Computed values

We ran DFT (r2SCAN) on CuPdBaGe2 (I-4m2) and found that its imaginary part of the dielectric constant due to interband transitions at 3 eV is 7.5 and its imaginary part of the dielectric constant due to interband transitions at 5 eV is 6.9.
When CaYCr2O8 (F222) is calculated with r2SCAN+U, the electron DOS effective mass is 2.9 m_0, the electron effective density of states (Nc) at 300 K is 1.2e+20 cm^-3, the separation between the lowest conduction band and the next one of the same spin is 0.14 eV, the exchange splitting between the conduction band minima of the two spin channels is 0.17 eV, the m_h* is 6.7 m_0 and the valence-band density-of-states effective mass is 7.3 m_0.
When Ti5Sb (P-62m) is calculated with DFT (r2SCAN), the unscreened free-electron (Drude) plasma energy is 2.66 eV, the smallest principal value of unscreened ħω_p is 2.31 eV, the lowest plasmon frequency is 17.89 eV, the solar absorptivity of the opaque material is 41 %, the T_lum (film thickness 10 nm) is 18 % and the width of the photon-energy range with hyperbolic dispersion is 0.00 eV.
When Pd2NbHf3 (P4/mmm) is calculated with DFT (r2SCAN), the plasma frequency ω_p is 4.62 eV, the Fermi-surface rms average of v_F is 3.86 ×10⁵ m/s, the resistivity–mean free path product (ρλ) is 9.57 ×10⁻¹⁶ Ω m², the minimum unscreened plasma frequency is 3.77 eV, the largest principal plasma frequency is 4.99 eV and the electrical resistivity times electron mean free path (ρ·λ) for transport along the best axis is 8.25 ×10⁻¹⁶ Ω m².
We ran DFT (r2SCAN) on Zr2Cu3 (P4/nmm) and found that its ρλ product along the least favorable axis is 44.5 ×10⁻¹⁶ Ω m².
When tetragonal perovskite cesium lead iodide dibromide (P4/mbm) is calculated with r2SCAN+rVV10, the hole effective mass in the ab plane is 0.34 m_0 and the c-axis hole effective mass is 0.16 m_0.
We ran r2SCAN+U on NiCdPbO4 (Imma) and found that its magnitude of the Ni spin magnetic moment with spin-orbit coupling is 1.70 μB.
When C12H10Co2O11S2 (C2/c) is calculated with r2SCAN+rVV10 shifted to the HSE06 gap, the refractive index n along [010] at λ = 589 nm is 1.66, the principal index of refraction at λ = 589 nm with vibration direction 5° from c is 1.85 and the refractive index at 589 nm nearly normal to the bc plane is 2.03.
When Sn4MoMg (I4/mcm) is calculated with DFT (r2SCAN), the volume-normalised absorption cross-section of a small spherical particle in water over 400–700 nm is 8.7 μm²/μm³ and the volume-normalised absorption cross-section of a small spherical particle in water over 700–1350 nm is 5.0 μm²/μm³.
When SnZn2GeN4 (Pmn2_1) is calculated with DFT (r2SCAN), the a-axis electron effective mass is 0.14 m_0, the electron effective mass along the c axis is 0.14 m_0 and the electron effective mass along [010] is 0.16 m_0.
We ran DFT (r2SCAN) on Mg3CaBa4 (Pmmm) and found that its wavelength of the dip in R(λ) is 460 nm and its minimum reflectance of the dip is 45 %.
When Be2ICl3 (Cm) is calculated with hybrid DFT (HSE06), the calculated band-gap energy is 6.50 eV.
We ran DFT (r2SCAN) on AlCuY2 (Fm-3m) and found that its Y 4d orbital occupancy per atom is 2.1, its occupied Y 4d band centre relative to E_F is -1.97 eV, its Cu 3d orbital occupancy per atom is 9.7, its occupied Cu 3d band centre relative to E_F is -2.89 eV, its Al 3p orbital occupancy per atom is 2.6 and its occupied Al 3p band centre relative to E_F is -1.71 eV.
We ran DFT (r2SCAN) on Pd12GeBi3 (P4/mmm) and found that its NN Pd–Ge separation is 2.72 Å, its closest Pd–Pd contact distance is 2.72 Å and its NN Pd–Bi separation is 2.88 Å.
When Zn16AuLa2 (R3m) is calculated with DFT (r2SCAN), the closest Zn–Zn contact distance is 2.58 Å, the NN Au–Zn separation is 2.68 Å, the NN La–Zn separation is 3.14 Å and the NN La–Au separation is 3.15 Å.
We ran DFT (r2SCAN) on GaCa (I4/mmm) and found that its real part of the dielectric function at 633 nm is -9.2 and its imaginary dielectric function ε_2(633 nm) is 19.
We ran DFT (r2SCAN) on BaSr4Nb5O15 (P4/mmm) and found that its stiffness matrix element C11 is 370 GPa, its stiffness matrix element C12 is 101 GPa, its stiffness matrix element C13 is 97.9 GPa, its stiffness matrix element C33 is 367 GPa, its stiffness matrix element C44 is 71.0 GPa and its stiffness matrix element C66 is 71.8 GPa.
When stibnite Sb2S3 (Pnma) is calculated with r2SCAN+rVV10, the stiffness matrix element C44 is 31.8 GPa, the stiffness matrix element C55 is 13.5 GPa and the stiffness matrix element C66 is 9.0 GPa.
When PtRhCa2Ge4 (Amm2) is calculated with DFT (r2SCAN), the average volume per atom is 19.2 Å³/atom.
We ran r2SCAN+rVV10 on C16H24CoKO10 (R3) and found that its E_f is -0.45 eV/atom.
When Mg2TeS (R3m) is calculated with r2SCAN+rVV10, the ΔE_hull is 97 meV/atom, the cohesion energy is 3.57 eV/atom, the ρ_calc is 3.14 g/cm3 and the SOC-corrected formation energy is -1.262 eV/atom.
When AgRh2Hf2 (P4/mbm) is calculated with DFT (r2SCAN), the density of states at the Fermi level with spin-orbit coupling is 0.66 per eV per atom.
We ran DFT (r2SCAN) on Ir4Ni2Co3 (C2/m) and found that its plasma frequency ω_p is 4.57 eV, its Fermi-surface rms average of v_F is 3.28 ×10⁵ m/s, its resistivity–mean free path product (ρλ) is 8.55 ×10⁻¹⁶ Ω m², its minimum unscreened plasma frequency is 3.36 eV, its largest principal plasma frequency is 5.69 eV and its electrical resistivity times electron mean free path (ρ·λ) for transport along the best axis is 5.58 ×10⁻¹⁶ Ω m².
We ran DFT (r2SCAN) on Rb2PdF4 (P4/mmm) and found that its ab-plane effective electron mass is 3.3 m_0.